Computed values

With strained cells' stresses (r²SCAN+rVV10), we obtain for calcium iodide (#164) a longitudinal modulus, as AMSET was given it of 25 GPa.
With DD-RSH-CAM with spin-orbit coupling, we obtain for Zn2GeS4 (#82) a computed band gap of 3.6 eV.